{"formula": "trigonal AgAsClIn", "sg": "P3m1", "case": "biaxial ε∥ = +2%, (0001) plane", "xc": "DFT-r2SCAN", "strain along the (0001) plane normal [%]": -1.706}
{"formula": "rhombohedral scandium aluminate", "sg": "R3", "case": "biaxial ε∥ = -0.5%, (0001) plane", "xc": "DFT-PBEsol", "strain along the (0001) plane normal [%]": 0.391}
{"formula": "rhombohedral Fe3Ni3Pt", "sg": "R3m", "case": "biaxial ε∥ = -1.2%, (0001) plane", "xc": "DFT-PBE", "strain along the (0001) plane normal [%]": 0.858}
{"formula": "hexagonal CNNbTa", "sg": "P6_3mc", "case": "biaxial ε∥ = -1.6%, (0001) plane", "xc": "DFT-PBEsol", "strain along the (0001) plane normal [%]": 1.141}
{"formula": "trigonal CHfN2Ti2", "sg": "P3m1", "case": "biaxial ε∥ = -1.2%, (0001) plane", "xc": "DFT-PBEsol", "strain along the (0001) plane normal [%]": 0.807}
{"formula": "trigonal Hf3S4Se4Zr", "sg": "P3m1", "case": "biaxial ε∥ = +1.6%, (0001) plane", "xc": "PBE+D3(BJ)", "strain along the (0001) plane normal [%]": -0.667}
{"formula": "rhombohedral GaInS3", "sg": "R3c", "case": "biaxial ε∥ = +0.8%, (0001) plane", "xc": "DFT-PBE", "strain along the (0001) plane normal [%]": -0.570}
{"formula": "trigonal Cd2PbSSe2", "sg": "P-3m1", "case": "biaxial ε∥ = +3.6%, (0001) plane", "xc": "DFT-PBE", "strain along the (0001) plane normal [%]": -3.405}
{"formula": "rhombohedral CdSe2Zn", "sg": "R3m", "case": "biaxial ε∥ = +3%, (0001) plane", "xc": "DFT-PBEsol", "strain along the (0001) plane normal [%]": -2.244}
{"formula": "hexagonal barium manganite", "sg": "P6_3mc", "case": "biaxial ε∥ = +1.5%, (0001) plane", "xc": "DFT-PBEsol", "strain along the (0001) plane normal [%]": 0.005}
{"formula": "rhombohedral AsCdPTi", "sg": "R3m", "case": "biaxial ε∥ = -1%, (0001) plane", "xc": "DFT-PBEsol", "strain along the (0001) plane normal [%]": 1.533}
{"formula": "trigonal Ge2SbScTe5", "sg": "P3m1", "case": "biaxial ε∥ = -0.8%, (0001) plane", "xc": "rVV10", "strain along the (0001) plane normal [%]": 0.646}
{"formula": "trigonal AlAs2Ga2P", "sg": "P3m1", "case": "biaxial ε∥ = +0.5%, (0001) plane", "xc": "DFT-PBE", "strain along the (0001) plane normal [%]": -0.218}
{"formula": "trigonal Ge5Si", "sg": "P3m1", "case": "biaxial ε∥ = +2%, (0001) plane", "xc": "DFT-PBEsol", "strain along the (0001) plane normal [%]": -0.866}
{"formula": "hcp Ag", "sg": "P63/mmc", "case": "-2% biaxial strain in the (0001) plane", "xc": "DFT (LDA)", "strain along the (0001) plane normal [%]": 1.791}
{"formula": "hexagonal copper(II) selenide", "case": "biaxial ε∥ = -0.75%, (0001) plane", "xc": "DFT-r2SCAN", "strain along the (0001) plane normal [%]": 0.335}
{"formula": "rhombohedral thallium bismuth sulfide", "sg": "R-3m", "case": "biaxial ε∥ = +0.75%, (0001) plane", "xc": "DFT-PBE", "strain along the (0001) plane normal [%]": -0.727}
{"formula": "trigonal LaO6Sc2Y", "sg": "P-3m1", "case": "biaxial ε∥ = +0.75%, (0001) plane", "xc": "DFT (LDA)", "strain along the (0001) plane normal [%]": -0.816}
{"formula": "SnGe7Si2", "sg": "R3m", "case": "+1% biaxial strain in the (0001) plane", "xc": "DFT-PBE", "strain along the (0001) plane normal [%]": -0.408}
{"formula": "4H-silicon carbide", "case": "biaxial ε∥ = -4.5%, (0001) plane", "xc": "DFT-PBEsol", "strain along the (0001) plane normal [%]": 1.044}
{"formula": "trigonal Ga2Ge2Te5", "sg": "P-3m1", "case": "biaxial ε∥ = -0.8%, (0001) plane", "xc": "rev-vdW-DF2", "strain along the (0001) plane normal [%]": 0.903}
{"formula": "trigonal GaInN2", "sg": "P3m1", "case": "biaxial ε∥ = +2%, (0001) plane", "xc": "DFT-PBEsol", "strain along the (0001) plane normal [%]": -1.200}
{"formula": "trigonal GePtSb2Te5", "sg": "P3m1", "case": "biaxial ε∥ = -1.5%, (0001) plane", "xc": "rev-vdW-DF2", "strain along the (0001) plane normal [%]": 2.109}
{"formula": "Ta3Mo3C4", "sg": "P3m1", "case": "-0.8% biaxial strain in the (0001) plane", "xc": "DFT-PBE", "strain along the (0001) plane normal [%]": 0.626}